Computed values

| Crystal | Space group | Theory | Result |
|---|---|---|---|
| AgCoF$_{4}$ | #2 | r²SCAN+U | Ag 4d orbital occupancy per atom 9.9; normalized first moment of the occupied Ag 4d projected density of states about the VBM -0.80 eV; Co 3d orbital occupancy per atom 6.7; normalized first moment of the occupied Co 3d projected density of states about the VBM -5.82 eV; F 2p orbital occupancy per atom 5.7; normalized first moment of the occupied F 2p projected density of states about the VBM -4.19 eV |
| TlSb$_{3}$F$_{18}$ | #147 | r²SCAN+rVV10 | Sb 5p orbital occupancy per atom 0.8; normalized first moment of the occupied Sb 5p projected density of states about the VBM -3.47 eV; F 2p orbital occupancy per atom 5.6; normalized first moment of the occupied F 2p projected density of states about the VBM -1.54 eV |
| NbMnAs | #62 | r2SCAN | As 4p orbital occupancy per atom 3.7; mean energy of the filled arsenic 4p states measured from the Fermi level -5.20 eV |
| Nb$_{3}$SiS$_{6}$ | #182 | r2SCAN | Nb 4d orbital occupancy per atom 4.2; mean energy of the filled niobium 4d states measured from the Fermi level -3.03 eV; Si 3p orbital occupancy per atom 2.0; S 3p orbital occupancy per atom 4.4; mean energy of the filled sulfur 3p states measured from the Fermi level -4.04 eV |
| NaH$_{2}$As$_{3}$O$_{9}$ | #2 | r2SCAN | H 1s orbital occupancy per atom 0.3; normalized first moment of the occupied H 1s projected density of states about the VBM -6.45 eV; As 4s orbital occupancy per atom 0.6; normalized first moment of the occupied As 4s projected density of states about the VBM -9.11 eV; As 4p orbital occupancy per atom 1.2; normalized first moment of the occupied As 4p projected density of states about the VBM -5.01 eV |
| Sr$_{4}$Pd$_{4}$Al | #86 | r2SCAN | Pd 4d orbital occupancy per atom 9.6; mean energy of the filled palladium 4d states measured from the Fermi level -2.91 eV; Al 3p orbital occupancy per atom 2.3; mean energy of the filled aluminum 3p states measured from the Fermi level -2.60 eV |
| BaPb$_{2}$AtF$_{5}$ | #129 | r2SCAN | At 6p orbital occupancy per atom 5.4; normalized first moment of the occupied At 6p projected density of states about the VBM -1.00 eV; F 2p orbital occupancy per atom 5.7; normalized first moment of the occupied F 2p projected density of states about the VBM -4.04 eV |
| SmNiGa | #62 | r2SCAN | Ga 4p orbital occupancy per atom 2.3; mean energy of the filled gallium 4p states measured from the Fermi level -2.32 eV |
| Ti$_{2}$AuGa$_{2}$ | #127 | r2SCAN | Ti 3d orbital occupancy per atom 2.9; mean energy of the filled titanium 3d states measured from the Fermi level -1.60 eV; Au 5d orbital occupancy per atom 9.5; mean energy of the filled gold 5d states measured from the Fermi level -5.60 eV; Ga 4s orbital occupancy per atom 1.2; mean energy of the filled gallium 4s states measured from the Fermi level -7.43 eV |
| C$_{16}$H$_{15}$BrN$_{2}$O | #2 | r²SCAN+rVV10 | C 2p orbital occupancy per atom 2.8; normalized first moment of the occupied C 2p projected density of states about the VBM -5.33 eV; H 1s orbital occupancy per atom 0.7; normalized first moment of the occupied H 1s projected density of states about the VBM -5.90 eV; O 2p orbital occupancy per atom 4.7; normalized first moment of the occupied O 2p projected density of states about the VBM -3.48 eV |
| Sr$_{3}$Mn$_{2}$Cu$_{2}$As$_{4}$ | #164 | r2SCAN | Mn 3d orbital occupancy per atom 5.5; normalized first moment of the occupied Mn 3d projected density of states about the VBM -3.81 eV; Cu 3d orbital occupancy per atom 9.8; normalized first moment of the occupied Cu 3d projected density of states about the VBM -3.25 eV; As 4s orbital occupancy per atom 1.7; normalized first moment of the occupied As 4s projected density of states about the VBM -11.32 eV |
| Rb3Y2ScSe6 | C2/m | r²SCAN+rVV10 | Rb 4p orbital occupancy per atom 6.0; normalized first moment of the occupied Rb 4p projected density of states about the VBM -10.65 eV; Y 4d orbital occupancy per atom 1.7; Sc 3d orbital occupancy per atom 1.5; Se 4p orbital occupancy per atom 4.9; normalized first moment of the occupied Se 4p projected density of states about the VBM -1.64 eV |
| SrLaIrO6 | P-31c | r2SCAN | O 2p orbital occupancy per atom 4.8; mean energy of the filled oxygen 2p states measured from the Fermi level -2.71 eV |
| Li2Si2O5 | Pbcn | r2SCAN | Si 3p orbital occupancy per atom 0.9; normalized first moment of the occupied Si 3p projected density of states about the VBM -4.39 eV; O 2p orbital occupancy per atom 5.2; normalized first moment of the occupied O 2p projected density of states about the VBM -2.41 eV |
| Ba$_{2}$ZnGa$_{2}$ | #71 | r2SCAN | Ba 5p orbital occupancy per atom 6.0; mean energy of the filled barium 5p states measured from the Fermi level -14.19 eV; Zn 3d orbital occupancy per atom 9.9; mean energy of the filled zinc 3d states measured from the Fermi level -7.37 eV; Ga 4s orbital occupancy per atom 1.6; mean energy of the filled gallium 4s states measured from the Fermi level -5.79 eV |
| C$_{20}$H$_{12}$N$_{2}$O$_{4}$Pb | #2 | r²SCAN+rVV10 | N 2p orbital occupancy per atom 3.5; normalized first moment of the occupied N 2p projected density of states about the VBM -4.37 eV; H 1s orbital occupancy per atom 0.7; normalized first moment of the occupied H 1s projected density of states about the VBM -6.01 eV; Pb 6s orbital occupancy per atom 1.9; normalized first moment of the occupied Pb 6s projected density of states about the VBM -5.09 eV |